Computed values

## dissociation of adsorbed Al(CH<sub>3</sub>)<sub>2</sub>Cl into adsorbed Al(CH<sub>3</sub>)<sub>2</sub> and Cl on CH<sub>3</sub>-precovered Al/Co-terminated CoAl(110) (6.6 CH<sub>3</sub>/nm²), slab cell with a surface area of 0.91 nm²
optB88-vdW//rev-vdW-DF2 results
remark: this method puts whole depositions too far uphill; the layer rearranges into a higher form than its reference, and a lower one may exist; an adsorbed state may be short-lived
ΔE of reaction with adsorbates at infinite separation: 0.05 eV